{"compound": "Ni4GeSi3", "space_group": "Pm", "method": "DFT (PBE)", "cell parameter a [Å]": 5.207, "b-axis length [Å]": 3.414, "c-axis lattice parameter [Å]": 5.672, "density ρ [g/cm^3]": 6.451, "mean NN distance [Å]": 2.303, "lattice parameter β (conventional cell) [degrees]": 90.04}
{"compound": "FeCoNi2", "space_group": "Pmm2", "system": "+2.4% (100) biaxial strain", "method": "DFT (PBEsol)", "cell parameter a [Å]": 3.374, "b-axis length [Å]": 3.592, "c-axis lattice parameter [Å]": 10.65, "density ρ [g/cm^3]": 8.957, "mean NN distance [Å]": 2.442, "shortest Ni–neighbor distance in the first coordination shell [Å]": 2.444}
{"compound": "HfZr3S8", "space_group": "P1", "system": "uniaxial strain ∥ [100]: -1.6%", "method": "DFT (PBE)", "cell parameter a [Å]": 6.075, "b-axis length [Å]": 6.420, "c-axis lattice parameter [Å]": 6.413, "density ρ [g/cm^3]": 4.766, "mean NN distance [Å]": 2.545, "shortest Zr–neighbor distance in the first coordination shell [Å]": 2.498}
{"compound": "NbW3S8", "system": "two-dimensional (2D) nanosheet", "method": "DFT (PBEsol)", "cell parameter a [Å]": 3.195, "b-axis length [Å]": 11.08, "mean NN distance [Å]": 2.402, "thickness t measured between outermost atomic centres [Å]": 3.131}
{"compound": "SmCo9Si4", "space_group": "I4/mcm", "method": "DFT (PBE)", "cell parameter a [Å]": 7.718, "c-axis lattice parameter [Å]": 11.45, "experimental value": "a = 7.786, c = 11.505 Å (Ce2Ni17Si9 type, powder, X-ray Rietveld refinement)"}
{"compound": "Sn3Si", "space_group": "P3m1", "system": "-2% (0001) biaxial strain", "method": "DFT (PBE)", "cell parameter a [Å]": 4.385, "c-axis lattice parameter [Å]": 22.42, "density ρ [g/cm^3]": 5.127, "mean NN distance [Å]": 2.687, "shortest Si–neighbor distance in the first coordination shell [Å]": 2.625, "maximum first-shell Si–neighbour separation r_max [Å]": 2.666}
{"compound": "TiNi15Al4", "space_group": "P4/mmm", "method": "DFT (PBE)", "cell parameter a [Å]": 3.572, "c-axis lattice parameter [Å]": 17.75}
{"compound": "Mg2ScTa", "space_group": "Pmm2", "method": "DFT (PBEsol)", "cell parameter a [Å]": 2.901, "b-axis length [Å]": 5.275, "c-axis lattice parameter [Å]": 5.258, "density ρ [g/cm^3]": 5.665, "mean NN distance [Å]": 2.901, "shortest Sc–neighbor distance in the first coordination shell [Å]": 2.901}
{"compound": "AgInTe2 (silver indium telluride)", "space_group": "R3m", "method": "DFT (PBEsol)", "cell parameter a [Å]": 4.365, "c-axis lattice parameter [Å]": 19.33, "density ρ [g/cm^3]": 7.463, "mean NN distance [Å]": 2.853, "shortest Te–neighbor distance in the first coordination shell [Å]": 2.761, "maximum first-shell Te–neighbour separation r_max [Å]": 2.966, "experimental value": "AgInTe2 (chalcopyrite, I-42d): density = 6.12 g/cm³ (X-ray)"}
{"compound": "VMnB3", "space_group": "Cmcm", "method": "DFT (PBE)", "cell parameter a [Å]": 3.023, "b-axis length [Å]": 17.89, "c-axis lattice parameter [Å]": 2.973}
{"compound": "ScAl2P3", "space_group": "P-6m2", "method": "DFT (PBEsol)", "cell parameter a [Å]": 3.593, "c-axis lattice parameter [Å]": 8.964, "density ρ [g/cm^3]": 3.178, "mean NN distance [Å]": 2.526}
{"compound": "Pt3PdSi4", "space_group": "Pm", "system": "+1% (010) biaxial strain", "method": "DFT (PBEsol)", "cell parameter a [Å]": 5.631, "b-axis length [Å]": 3.524, "c-axis lattice parameter [Å]": 6.018, "density ρ [g/cm^3]": 11.18, "mean NN distance [Å]": 2.431, "shortest Pd–neighbor distance in the first coordination shell [Å]": 2.435}